With RPBE ΔSCF on r²SCAN+rVV10 geometries, we obtain for an F atom (bonded to Ta of the surface; one of 2 alike) of reacted CF2 (split into C (on N and Ta) and 2 × F (on Ta)) on distorted form of the adsorbate-free c-TaN(100) surface (coverage 0.65 per nm²) (remark: not checked against measurements; the thin slab distorts; the surface is metastable, as it has a lower form; the slab is probably too thin, so it may be 0.4 eV off; other products may be lower) a core-level F 1s binding-energy shift (relative to F bonded to C in gaseous CF2, after adding the adsorbate-free surface's work function) of -7.93 eV.
With r²SCAN ΔSCF on r²SCAN+rVV10 geometries, we obtain for an F atom (in F4W; bonded to W; one of 2 alike) of the adsorbed product of the step WF5* → WF4* + F* (earlier: WF6 dissociates at its bond to F) on bare monoclinic-phase ZrO2 (-111) substrate (coverage 0.75 per nm²) (remark: not checked against measurements; the product may have lower forms) a core-level F 1s binding-energy shift (relative to F bonded to W in gaseous WF6) of -2.76 eV, an initial-state part of the F 1s shift (relative to F bonded to W in gaseous WF6) of -1.53 eV and a final-state (screening) part of the F 1s shift (relative to F bonded to W in gaseous WF6) of -1.23 eV.
Calculations on an F atom (bonded to Si of the surface) of adsorbed atomic F on H/Si(100)-(2×1) (1 ML, one H per dimer atom) (coverage 0.85 per nm²) with r²SCAN ΔSCF on r²SCAN+rVV10 geometries (remark: not checked against measurements; a bond of the surface opens) yield a core-level F 1s binding-energy shift (relative to F bonded to H in gaseous HF) of -4.08 eV, an initial-state part of the F 1s shift (relative to F bonded to H in gaseous HF) of -0.09 eV and a final-state (screening) part of the F 1s shift (relative to F bonded to H in gaseous HF) of -3.99 eV.
Calculations on an F atom (bonded to Cl; accepting an H bond from O; one of 3 alike) of intact adsorbed ClF3 on Si0.5Ge0.5(100), with OH on each dimer's Si and H on its Ge, on alternate sides of the row (coverage 0.82 per nm²) with HSE06 ΔSCF on r²SCAN+rVV10 geometries (remark: not checked against measurements; one random arrangement of the alloy; at best metastable, as a reacted form is lower; less sure, as electrons probably drifted into a level that the hole pulls down) yield a core-level F 1s binding-energy shift (relative to F bonded to Cl in gaseous ClF3, a mean over 3 such atoms) of -4.90 eV.